Simulation summary

Compound, Symmetry, Functional, Result
LaRhSi₃, I4mm, r²SCAN, "electrical resistivity due to phonon scattering at 300 K in the direction of highest conductivity, calculated with r²SCAN 29.18 μΩ·cm; ρ_max/ρ_min over crystal directions in r2SCAN 1.12; phonon contribution to the resistivity at 77 K (Ziman formula, r2SCAN meta-GGA) 3.65 μΩ·cm; phonon-limited TCR at 300 K 0.39 % per K; Drude relaxation time at 300 K (r2SCAN) 8.9 fs; plasma energy ħω_p (r2SCAN) 4.26 eV"
AuCu3-type YPt₃, -, r²SCAN, "electrical resistivity due to phonon scattering at 300 K in the direction of highest conductivity, calculated with r²SCAN 14.44 μΩ·cm; ρ_max/ρ_min over crystal directions in r2SCAN 1; phonon contribution to the resistivity at 77 K (Ziman formula, r2SCAN meta-GGA) 2.85 μΩ·cm; phonon-limited (1/ρ)(dρ/dT) at T = 300 K from r2SCAN 0.35 % per K; Drude scattering time τ at 300 K 13.4 fs; plasma energy ħω_p (r2SCAN) 5.04 eV"
YbNi₂P₂, I4/mmm, r²SCAN, "electrical resistivity due to phonon scattering at 300 K in the direction of highest conductivity, calculated with r²SCAN 7.61 μΩ·cm; ρ_max/ρ_min over crystal directions in r2SCAN 1.85; phonon contribution to the resistivity at 77 K (Ziman formula, r2SCAN meta-GGA) 1.42 μΩ·cm; phonon-limited (1/ρ)(dρ/dT) at T = 300 K from r2SCAN 0.382 % per K; Drude relaxation time at 300 K (r2SCAN) 25.3 fs; plasma energy ħω_p (r2SCAN) 4.20 eV"
L12 ytterbium trialuminide, -, r²SCAN, "electrical resistivity due to phonon scattering at 300 K in the direction of highest conductivity, calculated with r²SCAN 9.78 μΩ·cm"
YCdSi, I4/mmm, r²SCAN, "electrical resistivity due to phonon scattering at 300 K in the direction of highest conductivity, calculated with r²SCAN 13.32 μΩ·cm; ρ_max/ρ_min over crystal directions in r2SCAN 2.93; phonon contribution to the resistivity at 77 K (Ziman formula, r2SCAN meta-GGA) 2.15 μΩ·cm; phonon-limited (1/ρ)(dρ/dT) at T = 300 K from r2SCAN 0.378 % per K; Drude scattering time τ at 300 K 20.5 fs; plasma energy ħω_p (r2SCAN) 3.74 eV"
LaPtGe, I4₁md, r²SCAN, "electrical resistivity due to phonon scattering at 300 K in the direction of highest conductivity, calculated with r²SCAN 117.97 μΩ·cm; ρ_max/ρ_min over crystal directions in r2SCAN 1.06; phonon contribution to the resistivity at 77 K (Ziman formula, r2SCAN meta-GGA) 25.74 μΩ·cm; phonon-limited (1/ρ)(dρ/dT) at T = 300 K from r2SCAN 0.343 % per K; Drude relaxation time at 300 K (r2SCAN) 4.4 fs; plasma energy ħω_p (r2SCAN) 3.03 eV"
Mg₃Sb, Pm-3m, r²SCAN, "electrical resistivity due to phonon scattering at 300 K in the direction of highest conductivity, calculated with r²SCAN 8.71 μΩ·cm; ρ_max/ρ_min over crystal directions in r2SCAN 1; phonon contribution to the resistivity at 77 K (Ziman formula, r2SCAN meta-GGA) 1.53 μΩ·cm; phonon-limited (1/ρ)(dρ/dT) at T = 300 K from r2SCAN 0.357 % per K; Drude scattering time τ at 300 K 12.7 fs; plasma energy ħω_p (r2SCAN) 6.65 eV"
ThHf₂B₆, P6/mmm, r²SCAN, "electrical resistivity due to phonon scattering at 300 K in the direction of highest conductivity, calculated with r²SCAN 8.27 μΩ·cm; ρ_max/ρ_min over crystal directions in r2SCAN 1.06; phonon contribution to the resistivity at 77 K (Ziman formula, r2SCAN meta-GGA) 0.79 μΩ·cm; phonon-limited (1/ρ)(dρ/dT) at T = 300 K from r2SCAN 0.48 % per K; Drude scattering time τ at 300 K 44.7 fs; plasma energy ħω_p (r2SCAN) 3.57 eV"
SrMg2Pt2, I4/mmm, r²SCAN, "electrical resistivity due to phonon scattering at 300 K in the direction of highest conductivity, calculated with r²SCAN 4.25 μΩ·cm; ρ_max/ρ_min over crystal directions in r2SCAN 3.16; phonon contribution to the resistivity at 77 K (Ziman formula, r2SCAN meta-GGA) 1.49 μΩ·cm; phonon-limited (1/ρ)(dρ/dT) at T = 300 K from r2SCAN 0.355 % per K; Drude relaxation time at 300 K (r2SCAN) 23.0 fs; plasma energy ħω_p (r2SCAN) 5.22 eV"
ScCu₂Al, Fm-3m, r²SCAN, "electrical resistivity due to phonon scattering at 300 K in the direction of highest conductivity, calculated with r²SCAN 13.55 μΩ·cm; ρ_max/ρ_min over crystal directions in r2SCAN 1; phonon contribution to the resistivity at 77 K (Ziman formula, r2SCAN meta-GGA) 2.18 μΩ·cm; phonon-limited TCR at 300 K 0.366 % per K; Drude relaxation time at 300 K (r2SCAN) 13.6 fs; plasma energy ħω_p (r2SCAN) 5.16 eV"
SrCuSi, P6₃/mmc, r²SCAN, "electrical resistivity due to phonon scattering at 300 K in the direction of highest conductivity, calculated with r²SCAN 15.15 μΩ·cm; ρ_max/ρ_min over crystal directions in r2SCAN 28.38; phonon contribution to the resistivity at 77 K (Ziman formula, r2SCAN meta-GGA) 3.30 μΩ·cm; phonon-limited TCR at 300 K 0.369 % per K; Drude relaxation time at 300 K (r2SCAN) 9.3 fs; plasma energy ħω_p (r2SCAN) 4.85 eV"
LaYAg₂, Fm-3m, r²SCAN, "electrical resistivity due to phonon scattering at 300 K in the direction of highest conductivity, calculated with r²SCAN 29.24 μΩ·cm; ρ_max/ρ_min over crystal directions in r2SCAN 1; phonon contribution to the resistivity at 77 K (Ziman formula, r2SCAN meta-GGA) 6.62 μΩ·cm; phonon-limited (1/ρ)(dρ/dT) at T = 300 K from r2SCAN 0.34 % per K; Drude relaxation time at 300 K (r2SCAN) 7.7 fs; plasma energy ħω_p (r2SCAN) 4.65 eV"
B2 nickel monoaluminide, -, r²SCAN, "electrical resistivity due to phonon scattering at 300 K in the direction of highest conductivity, calculated with r²SCAN 5.48 μΩ·cm; ρ_max/ρ_min over crystal directions in r2SCAN 1; phonon contribution to the resistivity at 77 K (Ziman formula, r2SCAN meta-GGA) 0.76 μΩ·cm; phonon-limited (1/ρ)(dρ/dT) at T = 300 K from r2SCAN 0.37 % per K; Drude scattering time τ at 300 K 16.8 fs; plasma energy ħω_p (r2SCAN) 7.30 eV"
ScAgAu, I4mm, r²SCAN, "electrical resistivity due to phonon scattering at 300 K in the direction of highest conductivity, calculated with r²SCAN 9.56 μΩ·cm; ρ_max/ρ_min over crystal directions in r2SCAN 1.15; phonon contribution to the resistivity at 77 K (Ziman formula, r2SCAN meta-GGA) 1.81 μΩ·cm; phonon-limited (1/ρ)(dρ/dT) at T = 300 K from r2SCAN 0.355 % per K; Drude relaxation time at 300 K (r2SCAN) 24.3 fs; plasma energy ħω_p (r2SCAN) 4.48 eV"
β′-CuZn, -, r²SCAN, "electrical resistivity due to phonon scattering at 300 K in the direction of highest conductivity, calculated with r²SCAN 3.93 μΩ·cm; ρ_max/ρ_min over crystal directions in r2SCAN 1; phonon contribution to the resistivity at 77 K (Ziman formula, r2SCAN meta-GGA) 0.73 μΩ·cm; phonon-limited (1/ρ)(dρ/dT) at T = 300 K from r2SCAN 0.352 % per K; Drude relaxation time at 300 K (r2SCAN) 12.8 fs; plasma energy ħω_p (r2SCAN) 9.87 eV"
NbSiSb, P4/nmm, r²SCAN, "electrical resistivity due to phonon scattering at 300 K in the direction of highest conductivity, calculated with r²SCAN 17.21 μΩ·cm"
NiBeAs, F-43m, r²SCAN, "electrical resistivity due to phonon scattering at 300 K in the direction of highest conductivity, calculated with r²SCAN 18.20 μΩ·cm; ρ_max/ρ_min over crystal directions in r2SCAN 1; ρ_ph(77 K) from Ziman's resistivity formula 2.75 μΩ·cm; phonon-limited (1/ρ)(dρ/dT) at T = 300 K from r2SCAN 0.38 % per K; Drude relaxation time at 300 K (r2SCAN) 5.4 fs; plasma energy ħω_p (r2SCAN) 7.09 eV"
LaSiH, Cmcm, r²SCAN, "electrical resistivity due to phonon scattering at 300 K in the direction of highest conductivity, calculated with r²SCAN 24.28 μΩ·cm; ρ_max/ρ_min over crystal directions in r2SCAN 1.96; phonon contribution to the resistivity at 77 K (Ziman formula, r2SCAN meta-GGA) 4.16 μΩ·cm; phonon-limited TCR at 300 K 0.422 % per K; Drude relaxation time at 300 K (r2SCAN) 20.4 fs; plasma energy ħω_p (r2SCAN) 2.64 eV"
Hf2GeTe2, R-3m, r²SCAN, "electrical resistivity due to phonon scattering at 300 K in the direction of highest conductivity, calculated with r²SCAN 17.71 μΩ·cm; ρ_max/ρ_min over crystal directions in r2SCAN 3.61; phonon contribution to the resistivity at 77 K (Ziman formula, r2SCAN meta-GGA) 3.98 μΩ·cm; phonon-limited (1/ρ)(dρ/dT) at T = 300 K from r2SCAN 0.36 % per K; Drude relaxation time at 300 K (r2SCAN) 16.3 fs; plasma energy ħω_p (r2SCAN) 3.59 eV"
Ti₂CdC, P6₃/mmc, r²SCAN, "electrical resistivity due to phonon scattering at 300 K in the direction of highest conductivity, calculated with r²SCAN 11.92 μΩ·cm; ρ_max/ρ_min over crystal directions in r2SCAN 5.31; phonon contribution to the resistivity at 77 K (Ziman formula, r2SCAN meta-GGA) 2.09 μΩ·cm; phonon-limited (1/ρ)(dρ/dT) at T = 300 K from r2SCAN 0.40 % per K; Drude scattering time τ at 300 K 17.2 fs; plasma energy ħω_p (r2SCAN) 4.18 eV"
NaCl-type zirconium monoarsenide, -, r²SCAN, "electrical resistivity due to phonon scattering at 300 K in the direction of highest conductivity, calculated with r²SCAN 41.07 μΩ·cm; ρ_max/ρ_min over crystal directions in r2SCAN 1; phonon contribution to the resistivity at 77 K (Ziman formula, r2SCAN meta-GGA) 8.13 μΩ·cm; phonon-limited (1/ρ)(dρ/dT) at T = 300 K from r2SCAN 0.35 % per K; Drude relaxation time at 300 K (r2SCAN) 3.2 fs; plasma energy ħω_p (r2SCAN) 6.12 eV"
SrNiSi₃, I4mm, r²SCAN, "electrical resistivity due to phonon scattering at 300 K in the direction of highest conductivity, calculated with r²SCAN 16.72 μΩ·cm"
Heusler LuPd₂Pb, Fm-3m, r²SCAN, "electrical resistivity due to phonon scattering at 300 K in the direction of highest conductivity, calculated with r²SCAN 45.59 μΩ·cm; ρ_max/ρ_min over crystal directions in r2SCAN 1; phonon contribution to the resistivity at 77 K (Ziman formula, r2SCAN meta-GGA) 10.99 μΩ·cm; phonon-limited (1/ρ)(dρ/dT) at T = 300 K from r2SCAN 0.337 % per K; Drude relaxation time at 300 K (r2SCAN) 3.7 fs; plasma energy ħω_p (r2SCAN) 5.37 eV"
ScTiH₃, R3m, r²SCAN, "electrical resistivity due to phonon scattering at 300 K in the direction of highest conductivity, calculated with r²SCAN 35.65 μΩ·cm; ρ_max/ρ_min over crystal directions in r2SCAN 2.44; phonon contribution to the resistivity at 77 K (Ziman formula, r2SCAN meta-GGA) 6.41 μΩ·cm; phonon-limited TCR at 300 K 0.386 % per K; Drude relaxation time at 300 K (r2SCAN) 8.6 fs; plasma energy ħω_p (r2SCAN) 3.58 eV"
Ti2CSb, P63/mmc, r²SCAN, "electrical resistivity due to phonon scattering at 300 K in the direction of highest conductivity, calculated with r²SCAN 22.47 μΩ·cm; ρ_max/ρ_min over crystal directions in r2SCAN 2.07; phonon contribution to the resistivity at 77 K (Ziman formula, r2SCAN meta-GGA) 3.70 μΩ·cm; phonon-limited (1/ρ)(dρ/dT) at T = 300 K from r2SCAN 0.39 % per K; Drude scattering time τ at 300 K 7.5 fs; plasma energy ħω_p (r2SCAN) 4.89 eV"
titanium arsenide (TiAs), P6₃/mmc, r²SCAN, "electrical resistivity due to phonon scattering at 300 K in the direction of highest conductivity, calculated with r²SCAN 33.20 μΩ·cm"
Sc₂AsS, R-3m, r²SCAN, "electrical resistivity due to phonon scattering at 300 K in the direction of highest conductivity, calculated with r²SCAN 17.45 μΩ·cm; ρ_max/ρ_min over crystal directions in r2SCAN 1.11; phonon contribution to the resistivity at 77 K (Ziman formula, r2SCAN meta-GGA) 1.97 μΩ·cm; phonon-limited (1/ρ)(dρ/dT) at T = 300 K from r2SCAN 0.384 % per K; Drude relaxation time at 300 K (r2SCAN) 10.8 fs; plasma energy ħω_p (r2SCAN) 4.93 eV"
LiMgIrAl, F-43m, r²SCAN, "electrical resistivity due to phonon scattering at 300 K in the direction of highest conductivity, calculated with r²SCAN 6.02 μΩ·cm; ρ_max/ρ_min over crystal directions in r2SCAN 1; phonon contribution to the resistivity at 77 K (Ziman formula, r2SCAN meta-GGA) 0.88 μΩ·cm; phonon-limited (1/ρ)(dρ/dT) at T = 300 K from r2SCAN 0.38 % per K; Drude relaxation time at 300 K (r2SCAN) 16.9 fs; plasma energy ħω_p (r2SCAN) 6.94 eV"
Ba₂GeC₃H₂, R-3m, r²SCAN, "electrical resistivity due to phonon scattering at 300 K in the direction of highest conductivity, calculated with r²SCAN 22.55 μΩ·cm; ρ_max/ρ_min over crystal directions in r2SCAN 29.13; phonon contribution to the resistivity at 77 K (Ziman formula, r2SCAN meta-GGA) 5.91 μΩ·cm; phonon-limited TCR at 300 K 0.418 % per K; Drude relaxation time at 300 K (r2SCAN) 22.9 fs; plasma energy ħω_p (r2SCAN) 2.53 eV"
LaNiBN, P4/nmm, r²SCAN, "electrical resistivity due to phonon scattering at 300 K in the direction of highest conductivity, calculated with r²SCAN 29.42 μΩ·cm"
ZrTa2Tc2Os, P3m1, r²SCAN, "electrical resistivity due to phonon scattering at 300 K in the direction of highest conductivity, calculated with r²SCAN 4.41 μΩ·cm; ρ_max/ρ_min over crystal directions in r2SCAN 1.03; phonon contribution to the resistivity at 77 K (Ziman formula, r2SCAN meta-GGA) 0.57 μΩ·cm; phonon-limited (1/ρ)(dρ/dT) at T = 300 K from r2SCAN 0.374 % per K; Drude relaxation time at 300 K (r2SCAN) 40.9 fs; plasma energy ħω_p (r2SCAN) 5.18 eV"
rock-salt yttrium phosphide, Fm-3m, r²SCAN, "electrical resistivity due to phonon scattering at 300 K in the direction of highest conductivity, calculated with r²SCAN 34.50 μΩ·cm"